DFT results

* Mo5W3N8 [P3m1, no. 156], uniaxial [0001] strain of +2.4%: r2SCAN volume 10.2 Å³ per atom
* PtRhMo2 [Pmm2, no. 25], biaxial ε_∥ = -0.8%, (100) plane: RPBE (remark: doubtful) mean Fermi velocity 4.238 10⁵ m/s